PBE predicts that RuNi$_2$Ge$_6$ in #164 (remark: doubtful) has a density of electronic states g(E) within roughly 0.2 eV on either side of the Fermi level of 0.434 states/eV per atom.
LDA gives 1T-TaSe$_2$ in #164 (under biaxial strain of -3% in the (0001) plane) a density of electronic states g(E) within roughly 0.2 eV on either side of the Fermi level of 0.453 states/eV per atom, a mean Fermi velocity ⟨v$_F$⟩ of 6.412 10⁵ m/s, a strain-induced change in total energy of 21.20 meV per atom and a half-trace of the in-plane stress tensor (compression negative) of -5.914 GPa.
SCAN gives A15 Cr$_3$Si (under biaxial strain of +2% in the (110) plane) a density of electronic states g(E) within roughly 0.2 eV on either side of the Fermi level of 0.671 states/eV per atom.
LDA predicts that NbWS$_2$Se$_2$ in #156 has a density of electronic states g(E) within roughly 0.2 eV on either side of the Fermi level of 0.455 states/eV per atom.
PBEsol gives a 2D sheet of HfPtS$_2$Te$_2$ (-0.75% uniaxial strain along the shortest lattice vector) (remark: doubtful) a density of electronic states g(E) within roughly 0.2 eV on either side of the Fermi level of 0.265 states/eV per atom.
SCAN predicts that ZrW3Si4 in Pmm2 has a density of electronic states g(E) within roughly 0.2 eV on either side of the Fermi level of 0.400 states/eV per atom.
r2SCAN+D3(BJ) gives Sn2S3Se in P3m1 (remark: doubtful) a density of electronic states g(E) within roughly 0.2 eV on either side of the Fermi level of 0.083 states/eV per atom.
PBE+D3(BJ) gives CuGaO$_2$ in #99 a density of electronic states g(E) within roughly 0.2 eV on either side of the Fermi level of 0.353 states/eV per atom, a mean Fermi velocity ⟨v$_F$⟩ of 5.218 10⁵ m/s, an elastic tensor component C$_{11}$ of 102.8 GPa, an elastic tensor component C$_{12}$ of 121.4 GPa, an elastic tensor component C$_{13}$ of 1.54 GPa and an elastic tensor component C$_{33}$ of 45.36 GPa.
RPBE predicts that cubic Laves phase LaAl$_2$ in #227 has a density of electronic states g(E) within roughly 0.2 eV on either side of the Fermi level of 0.629 states/eV per atom.
PBEsol predicts that Ta$_2$WPtSi$_4$ in #6 (-0.75% strain applied along the [010] axis) has a density of electronic states g(E) within roughly 0.2 eV on either side of the Fermi level of 0.582 states/eV per atom.
PBE gives ZrHfC2 in P4/mmm a density of electronic states g(E) within roughly 0.2 eV on either side of the Fermi level of 0.142 states/eV per atom, a shear modulus (VRH average) of 171.5 GPa, an isotropic Young's modulus in the Voigt–Reuss–Hill (VRH) scheme of 412.5 GPa, an elastic tensor component C$_{11}$ of 455.1 GPa, an elastic tensor component C$_{12}$ of 134.0 GPa and an elastic tensor component C$_{13}$ of 104.4 GPa.
LDA predicts that InPbSe$_2$ in #123 (in the InPbS$_2$ lattice) has a density of electronic states g(E) within roughly 0.2 eV on either side of the Fermi level of 0.304 states/eV per atom and a mean Fermi velocity ⟨v$_F$⟩ of 6.188 10⁵ m/s.
PBEsol predicts that Au (+1.6% strain applied along the [001] axis) has a density of electronic states g(E) within roughly 0.2 eV on either side of the Fermi level of 0.285 states/eV per atom, a mean Fermi velocity ⟨v$_F$⟩ of 13.37 10⁵ m/s, a strain-induced change in total energy of 0.458 meV per atom and a stress along the uniaxial loading direction (positive for tension) of 0.553 GPa.
LDA (VWN) gives CuAl in #123 a density of electronic states g(E) within roughly 0.2 eV on either side of the Fermi level of 0.291 states/eV per atom.
optB88-vdW predicts that PtCd$_2$Zn in #123 (+2% strain applied along the [001] axis) has a density of electronic states g(E) within roughly 0.2 eV on either side of the Fermi level of 0.370 states/eV per atom, a mean Fermi velocity ⟨v$_F$⟩ of 9.442 10⁵ m/s and a stress along the uniaxial loading direction (positive for tension) of 0.973 GPa.
PBE gives Pt2PdNiSi4 in Pm (+2.4% biaxial strain in the (100) plane, other dimensions held) a density of electronic states g(E) within roughly 0.2 eV on either side of the Fermi level of 0.331 states/eV per atom, a strain-induced change in total energy of 18.27 meV per atom and a half-trace of the in-plane stress tensor (compression negative) of 7.863 GPa.
TPSS gives Zr$_2$Cd in #139 a density of electronic states g(E) within roughly 0.2 eV on either side of the Fermi level of 0.872 states/eV per atom and a mean Fermi velocity ⟨v$_F$⟩ of 3.351 10⁵ m/s.
PBEsol gives Nb2CN in P-3m1 a density of electronic states g(E) within roughly 0.2 eV on either side of the Fermi level of 0.417 states/eV per atom.
PBEsol gives Mn2ZnS3 in Immm (+1.5% uniaxial strain along [001]) (remark: not the ground state) a density of electronic states g(E) within roughly 0.2 eV on either side of the Fermi level of 0.533 states/eV per atom, a spin polarization near the Fermi level of -17.73 %, a largest atomic spin magnetic moment of 3.789 μB, a strain-induced change in total energy of 1.129 meV per atom and a stress along the uniaxial loading direction (positive for tension) of 1.551 GPa.
rev-vdW-DF2 predicts that InAlPI in #99 (in the InGaPI lattice) has a density of electronic states g(E) within roughly 0.2 eV on either side of the Fermi level of 0.357 states/eV per atom and a mean Fermi velocity ⟨v$_F$⟩ of 5.904 10⁵ m/s.
GFN1-xTB (tight binding) predicts that SnGe9 in R3m (-1.2% uniaxial strain along [1-100]) (remark: doubtful: the k-mesh, or the interpolation on it, may be too coarse) has a density of electronic states g(E) within roughly 0.2 eV on either side of the Fermi level of 0.058 states/eV per atom.
r2SCAN gives Ti$_2$IrCu in #123 a density of electronic states g(E) within roughly 0.2 eV on either side of the Fermi level of 0.775 states/eV per atom and a mean Fermi velocity ⟨v$_F$⟩ of 2.282 10⁵ m/s.
LAK predicts that AgCu$_2$Ge in #6 (-4.5% strain applied along the [010] axis) has a density of electronic states g(E) within roughly 0.2 eV on either side of the Fermi level of 0.245 states/eV per atom.
PBE gives Pb$_4$SiC$_3$ in #156 (at a pressure of 4 GPa) a density of electronic states g(E) within roughly 0.2 eV on either side of the Fermi level of 0.301 states/eV per atom.
PBE predicts that hexagonal diamond Sn in P63/mmc (remark: doubtful) has a density of electronic states g(E) within roughly 0.2 eV on either side of the Fermi level of 0.049 states/eV per atom.
PBE+D3 predicts that Au$_2$Cl$_3$ in #167 has a density of electronic states g(E) within roughly 0.2 eV on either side of the Fermi level of 0.862 states/eV per atom.
BLYP gives CrPbO4 in Cmmm a density of electronic states g(E) within roughly 0.2 eV on either side of the Fermi level of 0.386 states/eV per atom, a spin polarization near the Fermi level of 95.44 % and a largest atomic spin magnetic moment of 1.921 μB.
LDA (VWN) gives NbMo3C2N2 in Pm (-2.4% biaxial strain in the (010) plane, other dimensions held) a density of electronic states g(E) within roughly 0.2 eV on either side of the Fermi level of 0.264 states/eV per atom.
PBEsol predicts that BaNiS$_2$ in #129 (-2% strain applied along the [110] axis) (remark: doubtful) has a density of electronic states g(E) within roughly 0.2 eV on either side of the Fermi level of 0.484 states/eV per atom.
LAK predicts that AgCu$_5$Pb$_2$ in #38 has a density of electronic states g(E) within roughly 0.2 eV on either side of the Fermi level of 0.285 states/eV per atom.
LDA gives Pt$_2$Si in #194 (at a pressure of 20 GPa) a density of electronic states g(E) within roughly 0.2 eV on either side of the Fermi level of 0.432 states/eV per atom.
WC predicts that beta-CoAl has a density of electronic states g(E) within roughly 0.2 eV on either side of the Fermi level of 0.419 states/eV per atom and a mean Fermi velocity ⟨v$_F$⟩ of 3.169 10⁵ m/s.